Ag2MgGeO4 (I-4), free holes by r2SCAN + spin-orbit coupling (remark: The undoped crystal's own electrons and holes change the coefficient by 10 μV/K or more up to 10¹⁸ per cm³ at 600 K and up to 10²⁰ at 900 K, and the second set's often at heavier doping and lower temperature too. Those values, of which some even have their sign reversed, hang on the gap, and on giving electrons and holes the same relaxation time. r2SCAN usually makes a gap too narrow. HSE06 gives these bands a gap of 1.93 eV) => Seebeck coefficient at 600 K (doping 1e+18 per cm³) 631 μV/K, Seebeck coefficient at 600 K (doping 1e+19 per cm³) 617 μV/K, Seebeck coefficient at 600 K (doping 1e+20 per cm³) 421 μV/K, Seebeck coefficient at 600 K (doping 1e+21 per cm³) 222 μV/K
IrSiTe (P2_1/c), electron carriers by r2SCAN + spin-orbit coupling (remark: The undoped crystal's own electrons and holes change the coefficient by 10 μV/K or more up to 10¹⁸ per cm³ at 900 K, and the second set's often at heavier doping and lower temperature too. Those values hang on the gap, and on giving electrons and holes the same relaxation time. r2SCAN usually makes a gap too narrow. HSE06 gives these bands a gap of 1.51 eV) => Seebeck coefficient at 600 K (doping 1e+18 per cm³) -726 μV/K, Seebeck coefficient at 600 K (doping 1e+19 per cm³) -528 μV/K, Seebeck coefficient at 600 K (doping 1e+20 per cm³) -334 μV/K, Seebeck coefficient at 600 K (doping 1e+21 per cm³) -157 μV/K
KBPO4F (Cc), holes by HSE06 + spin-orbit coupling (remark: The holes are so heavy that they may hop rather than move in bands, which the calculation assumes) => Seebeck coefficient at 600 K (doping 1e+18 per cm³) 863 μV/K, Seebeck coefficient at 600 K (doping 1e+19 per cm³) 664 μV/K, Seebeck coefficient at 600 K (doping 1e+20 per cm³) 466 μV/K, Seebeck coefficient at 600 K (doping 1e+21 per cm³) 266 μV/K
alpha-Bi2O2(SeO3) (Aem2), holes by r2SCAN + spin-orbit coupling => Seebeck coefficient at 600 K (doping 1e+18 per cm³) 687 μV/K, Seebeck coefficient at 600 K (doping 1e+19 per cm³) 488 μV/K, Seebeck coefficient at 600 K (doping 1e+20 per cm³) 290 μV/K, Seebeck coefficient at 600 K (doping 1e+21 per cm³) 98 μV/K
ErAgS2 (I41md), holes by r2SCAN + spin-orbit coupling => Seebeck coefficient at 600 K (doping 1e+18 per cm³) 658 μV/K, Seebeck coefficient at 600 K (doping 1e+19 per cm³) 459 μV/K, Seebeck coefficient at 600 K (doping 1e+20 per cm³) 263 μV/K, Seebeck coefficient at 600 K (doping 1e+21 per cm³) 82 μV/K
LiAs (P2_1/c), free holes by HSE06 + spin-orbit coupling => Seebeck coefficient at 600 K (doping 1e+18 per cm³) 579 μV/K, Seebeck coefficient at 600 K (doping 1e+19 per cm³) 382 μV/K, Seebeck coefficient at 600 K (doping 1e+20 per cm³) 191 μV/K, Seebeck coefficient at 600 K (doping 1e+21 per cm³) 59 μV/K
Na5ReO6 (C2/m), electron carriers by r2SCAN + spin-orbit coupling => Seebeck coefficient at 600 K (doping 1e+18 per cm³) -758 μV/K, Seebeck coefficient at 600 K (doping 1e+19 per cm³) -560 μV/K, Seebeck coefficient at 600 K (doping 1e+20 per cm³) -362 μV/K, Seebeck coefficient at 600 K (doping 1e+21 per cm³) -170 μV/K
Ba3SeS2 (Immm), electron carriers by HSE06 + spin-orbit coupling => Seebeck coefficient at 600 K (doping 1e+18 per cm³) -588 μV/K, Seebeck coefficient at 600 K (doping 1e+19 per cm³) -390 μV/K, Seebeck coefficient at 600 K (doping 1e+20 per cm³) -200 μV/K, Seebeck coefficient at 600 K (doping 1e+21 per cm³) -62 μV/K
Ba2Ti3O8 (C2/m), free holes by r2SCAN + spin-orbit coupling => Seebeck coefficient at 600 K (doping 1e+18 per cm³) 779 μV/K, Seebeck coefficient at 600 K (doping 1e+19 per cm³) 581 μV/K, Seebeck coefficient at 600 K (doping 1e+20 per cm³) 384 μV/K, Seebeck coefficient at 600 K (doping 1e+21 per cm³) 195 μV/K
CdSiAsP (I2_12_12_1), free holes by r2SCAN + spin-orbit coupling => Seebeck coefficient at 600 K (doping 1e+18 per cm³) 603 μV/K, Seebeck coefficient at 600 K (doping 1e+19 per cm³) 411 μV/K, Seebeck coefficient at 600 K (doping 1e+20 per cm³) 248 μV/K, Seebeck coefficient at 600 K (doping 1e+21 per cm³) 121 μV/K
Cu3TaSe2S2 (Cmm2), free holes by r2SCAN + spin-orbit coupling => Seebeck coefficient at 600 K (doping 1e+18 per cm³) 679 μV/K, Seebeck coefficient at 600 K (doping 1e+19 per cm³) 482 μV/K, Seebeck coefficient at 600 K (doping 1e+20 per cm³) 291 μV/K, Seebeck coefficient at 600 K (doping 1e+21 per cm³) 129 μV/K
KCaBe2(BO3)2F (P-31c), electron carriers by r2SCAN + spin-orbit coupling => Seebeck coefficient at 600 K (doping 1e+18 per cm³) -518 μV/K, Seebeck coefficient at 600 K (doping 1e+19 per cm³) -322 μV/K, Seebeck coefficient at 600 K (doping 1e+20 per cm³) -146 μV/K
Yb2CdSb2 (Cmc2_1), electron carriers by HSE06 + spin-orbit coupling => Seebeck coefficient at 600 K (doping 1e+18 per cm³) -20 μV/K, Seebeck coefficient at 600 K (doping 1e+19 per cm³) -25 μV/K, Seebeck coefficient at 600 K (doping 1e+20 per cm³) -52 μV/K
LaTaS4 (I4_1/amd), electron carriers by r2SCAN + spin-orbit coupling => Seebeck coefficient at 600 K (doping 1e+18 per cm³) -553 μV/K, Seebeck coefficient at 600 K (doping 1e+19 per cm³) -357 μV/K, Seebeck coefficient at 600 K (doping 1e+20 per cm³) -173 μV/K, Seebeck coefficient at 600 K (doping 1e+21 per cm³) -41 μV/K
In2AsP (P-4m2), electron carriers by r2SCAN + spin-orbit coupling (remark: The undoped crystal's own electrons and holes change the coefficient by 10 μV/K or more up to 10¹⁸ per cm³ at 900 K, and the second set's often at heavier doping and lower temperature too. Those values hang on the gap, and on giving electrons and holes the same relaxation time. r2SCAN usually makes a gap too narrow. HSE06 gives these bands a gap of 0.81 eV) => Seebeck coefficient at 600 K (doping 1e+18 per cm³) -210 μV/K, Seebeck coefficient at 600 K (doping 1e+19 per cm³) -81 μV/K
K2NaAlF6 (Fm-3m), electrons by HSE06 + spin-orbit coupling => Seebeck coefficient at 600 K (doping 1e+18 per cm³) -502 μV/K, Seebeck coefficient at 600 K (doping 1e+19 per cm³) -306 μV/K, Seebeck coefficient at 600 K (doping 1e+20 per cm³) -130 μV/K
Sr3SnSe4 (P4/mmm), electron carriers by r2SCAN + spin-orbit coupling (remark: The undoped crystal's own electrons and holes change the coefficient by 10 μV/K or more up to 10¹⁸ per cm³ at 900 K, and the second set's often at heavier doping and lower temperature too. Those values hang on the gap, and on giving electrons and holes the same relaxation time. r2SCAN usually makes a gap too narrow. HSE06 gives these bands a gap of 0.96 eV) => Seebeck coefficient at 600 K (doping 1e+18 per cm³) -485 μV/K, Seebeck coefficient at 600 K (doping 1e+19 per cm³) -289 μV/K, Seebeck coefficient at 600 K (doping 1e+20 per cm³) -108 μV/K
BiMg2AlO6 (R3), holes by r2SCAN + spin-orbit coupling => Seebeck coefficient at 600 K (doping 1e+18 per cm³) 848 μV/K, Seebeck coefficient at 600 K (doping 1e+19 per cm³) 650 μV/K, Seebeck coefficient at 600 K (doping 1e+20 per cm³) 451 μV/K, Seebeck coefficient at 600 K (doping 1e+21 per cm³) 256 μV/K
Pb2TmSbO6 (R-3), free holes by r2SCAN + spin-orbit coupling => Seebeck coefficient at 600 K (doping 1e+18 per cm³) 731 μV/K, Seebeck coefficient at 600 K (doping 1e+19 per cm³) 533 μV/K, Seebeck coefficient at 600 K (doping 1e+20 per cm³) 337 μV/K, Seebeck coefficient at 600 K (doping 1e+21 per cm³) 155 μV/K
Cd4Te2SeS (I-42m), electron carriers by r2SCAN + spin-orbit coupling => Seebeck coefficient at 600 K (doping 1e+18 per cm³) -301 μV/K, Seebeck coefficient at 600 K (doping 1e+19 per cm³) -132 μV/K, Seebeck coefficient at 600 K (doping 1e+20 per cm³) -44 μV/K
La2OS2 (P2_1/c), electron carriers by r2SCAN + spin-orbit coupling => Seebeck coefficient at 600 K (doping 1e+18 per cm³) -738 μV/K, Seebeck coefficient at 600 K (doping 1e+19 per cm³) -539 μV/K, Seebeck coefficient at 600 K (doping 1e+20 per cm³) -342 μV/K, Seebeck coefficient at 600 K (doping 1e+21 per cm³) -151 μV/K
AlSnSe2 (I4/mcm), electron carriers by HSE06 + spin-orbit coupling => Seebeck coefficient at 600 K (doping 1e+18 per cm³) -4 μV/K, Seebeck coefficient at 600 K (doping 1e+19 per cm³) -4 μV/K, Seebeck coefficient at 600 K (doping 1e+20 per cm³) -3 μV/K, Seebeck coefficient at 600 K (doping 1e+21 per cm³) -1 μV/K
SiP2Se6 (R3), electrons by r2SCAN + spin-orbit coupling => Seebeck coefficient at 600 K (doping 1e+18 per cm³) -426 μV/K, Seebeck coefficient at 600 K (doping 1e+19 per cm³) -237 μV/K, Seebeck coefficient at 600 K (doping 1e+20 per cm³) -114 μV/K, Seebeck coefficient at 600 K (doping 1e+21 per cm³) -103 μV/K
CdSiN2 (Pna2_1), free holes by r2SCAN + spin-orbit coupling => Seebeck coefficient at 600 K (doping 1e+18 per cm³) 704 μV/K, Seebeck coefficient at 600 K (doping 1e+19 per cm³) 506 μV/K, Seebeck coefficient at 600 K (doping 1e+20 per cm³) 311 μV/K, Seebeck coefficient at 600 K (doping 1e+21 per cm³) 136 μV/K